1. melt-quenched amorphous InGaZnO4 (quench rate 3 K/ps), O atom (bonded to 1 In and 2 Ga at 1.86 to 2.12 Å), defect-free, melt-quenched sample 3: r2SCAN with semicore states (remark: such values missed their lab check; a learned potential made the glass) quadrupole coupling C_Q of ¹⁷O 4.93 MHz
2. alpha-quartz SiO2 (space group P3221), Hf on Si's site next to a vacancy of O, charge +1, spin 1/2, about C1 symmetry: DD-PBE0 on HSE06 geometries (remark: this charge is never the stable one) net spin on all the Hf atoms 0.29 electrons, net spin on all the O atoms 0.26 electrons, net spin on all the Si atoms 0.46 electrons